At the r²SCAN on r²SCAN+rVV10 geometries level, the reaction Si-H + HBr → Si-Br + H2 of one molecule with one Si-H bond in amorphous hydrogenated silicon carbonitride (a-SiCN:H) containing 39 at.% hydrogen (Si36N22C28H54 model) (one representative 1.49 Å bond, attacked Si coordinated by 2 H and 2 C, leaving H by 1 Si) (remark: not checked against measurements; the glass is a bond-switching model) shows an energy of the pre-reaction complex relative to the gas-phase molecule and the bare glass of -0.08 eV.
At the r²SCAN on r²SCAN+rVV10 geometries level, the reaction Si-O + HBr → Si-Br + H-O of one molecule with one Si-O bond in amorphous porous organosilicate (SiCOH) with a 2:3 molar ratio of methyl groups to silicon (Si27C18O45H54 structural model) (one typical bond, r = 1.62 Å, θ(Si–O–Si) = 141°, nearest neighbors of attacked Si: 4 O, of leaving O: 2 Si) (remark: not checked against measurements; the glass is a bond-switching model) shows an energy of the pre-reaction complex relative to the gas-phase molecule and the bare glass of -0.17 eV.